Task: estimate the r2SCAN result for Rh₄CuNiAl₆ (space group C2/m).
Answer: computed energy gap 0.00 eV

Q: What does PBEsol give for SrCa₃MgIn₃ (space group R3m)?
A: The polycrystalline longitudinal sound velocity is 3.861 km/s, the transverse sound velocity vt of the polycrystalline aggregate is 2.243 km/s and the elastic Debye temperature θD is 241.4 K.

Q: What does r2SCAN give for the (100) face of TiVW (space group P4/nmm) (d_slab = 7.7 Å)?
A: The work function φ is 3.66 eV.

Task: estimate the PET-OMAD-S (machine-learned potential) result for the point defect S_Pd (q = 0) in PdAgS₄ (space group P2/c) (24-atom simulation cell, with respect to the elemental phases) (remark: doubtful: the cell's symmetry or starting geometry may have kept it from a lower structure).
Answer: defect formation energy 1.47 eV

Q: What does PBEsol give for the (112̄0) face of Ru₅Ni₂ (space group R3̄m) (d_slab = 6.6 Å)?
A: The D(E) averaged from about 0.2 eV below to about 0.2 eV above EF is 1.447 states/eV per atom.

Task: estimate the r2SCAN result for the point defect Ge_Sb (site 2 of 2) in GaAlPSb (space group Pm) (1 of 8 replaced).
Answer: lattice parameter along the a axis 5.805 Å, b-axis length 4.028 Å, unit-cell parameter c 8.220 Å, ⟨d⟩ from the doped site to its 4 NNs 2.454 Å and per-atom volume change ΔV/V0 -1.559 %

Task: estimate the BEEF-vdW result for the (010) face of AgZnInSe₃ (space group Cm) (d_slab = 8.3 Å) (remark: doubtful: it includes the strain energy of another functional's geometry).
Answer: specific surface energy 0.29 J/m^2

Q: What does HSE06 give for the (100) surface of Ta2Ge (space group Pnma) (13.6 Å film)?
A: The D(E) averaged from about 0.2 eV below to about 0.2 eV above EF is 0.353 states/eV per atom.

Task: estimate the PBEsol result for CsRbZn₂P₂ (space group P3̄m1).
Answer: hole conductivity effective mass (directional harmonic mean) 0.185 m_e, Hill-averaged shear modulus GH 26.83 GPa, isotropic Young's modulus in the Voigt–Reuss–Hill (VRH) scheme 65.53 GPa, elastic constant C11 105.4 GPa and elastic constant C12 30.06 GPa

Q: What does r²SCAN+D4 give for a neutral In-on-Se antisite (site 7 of 8) in In7GaSe8 (space group P3m1) (48-atom cell, from the pure elements) (remark: doubtful)?
A: The defect formation energy is 3.28 eV.

Task: estimate the PET-OMAD-S (machine-learned potential) result for the (110) surface of CoB (space group I41/amd) (6.2 Å film).
Answer: specific surface energy 2.45 J/m^2

Q: What does PBEsol give for a neutral Se vacancy (4-fold site) in CsCu4Se3 (space group P4/mmm) (32-atom cell)?
A: The mean radial shift ⟨Δr⟩ of the defect's first neighbours (negative if inward) is -0.063 Å and the largest displacement magnitude among host-lattice atoms is 0.211 Å.